DFT results

transition-state theory on rev-vdW-DF2 on r2SCAN+rVV10 geometries gives a single CH$_{4}$ molecule on freestanding monolayer h-BN with a pore formed by removing one N atom and its three neighbors and replacing the 6 edge atoms with O (remark: not checked against measurements; rough, by a factor of ten or more; no tunnelling) a log10 k (through-sheet barrier-crossing rate k in s⁻¹ per opening, from gas at 1 bar, 25 °C) of -29.7 and a log10 k (through-sheet barrier-crossing rate k in s⁻¹ per opening, from gas at 1 bar, 400 °C) of -10.3.